First-principles data

hexagonal ordered Si<sub>0.5</sub>Ge<sub>0.5</sub> (No. 187), uniaxially strained by -1% along [11-20] / DFT-HSE06 / theoretical minimum direct band gap: 1.148 eV
monoclinic niobium molybdenum platinum silicide (NbMoPt<sub>4</sub>Si<sub>6</sub>) (No. 6) / MACE-MPA-0 (machine-learned potential) / VRH shear modulus G: 85.01 GPa / VRH Young's modulus: 221.1 GPa / ν<sub>VRH</sub>: 0.300 / longitudinal wave velocity of the polycrystalline aggregate: 5.329 km s⁻¹ / speed of sound (shear waves, polycrystal): 2.848 km s⁻¹ / elastic Debye temperature θ<sub>D</sub>: 383.8 K